First-principles data

With PBEsol ΔSCF on r2SCAN+rVV10 geometries, we obtain for a C atom (in C8H18MoN2; bonded to N and 3 C; C-N 1.45 Å, C-C 1.53 Å) of the adsorbed product of the step O-H* + O-Mo(NtBu)2(NMe2)* → (O)2Mo(NtBu)2* + HNMe2 (earlier: Mo(NtBu)2(NMe2)2 binds at O-H and loses NMe2 as HNMe2) on a-SiO₂ functionalized with OH at 4.1 groups/nm² (coverage 0.69 × 10¹⁴ cm⁻²) (remark: its lab check passed, but had no case like this; one small patch, and a learned potential made the glass; the surface is metastable, as it has a lower form; the product may have lower forms) a C 1s core-level binding energy (CLBE, from the surface's pre-adsorption vacuum level, aligned to one measured peak) of 291.25 eV.